Computed values

We ran rev-vdW-DF2 on Ti5P3 (Pnma) and found that its nearest P–Ti separation is 2.380 angstrom and its minimum Ti-Ti distance is 2.732 angstrom.